Simulation summary

An F atom (bonded to C of the surface) of reacted ClF3 (split into CH3Cl (with CH3 from the slab, with no bond to the surface), CH3F (with CH3 from the slab, with no bond to the surface) and 2 × F (on Si)) on (101)-oriented α-cristobalite SiO2 with surface concentrations of 2.4 × 10¹⁴ OSi(CH3)3/cm² and 2.4 × 10¹⁴ OH/cm² (θ = 0.61 nm⁻²) was studied in r²SCAN ΔSCF on r²SCAN+rVV10 geometries (remark: its lab check passed, but had no case like this; one of several forms of this termination; other products may be lower), where its F 1s XPS peak position on a binding-energy scale zeroed at the adsorbate-free surface's vacuum level and calibrated with one measured line equals 691.59 eV.
ClF3 on the Si(100)-(2×1):F surface, one F on every dimer atom (coverage 0.85 per nm², reacted: split into Cl (on Si) and 3 × F (on Si), 3 Cl-F bonds opened) was studied in ωB97M-V//r²SCAN+rVV10 (remark: not checked against measurements; other products may be lower), where its E_ads for reactive adsorption from the gas phase (negative if exothermic) equals -12.28 eV.